[SevenNet-l3i5 (machine-learned potential)] TiNi3Al5 [Imm2]: wavenumber of the lowest-lying optical phonon at the Brillouin zone centre (negative if imaginary) = 106.4 cm-1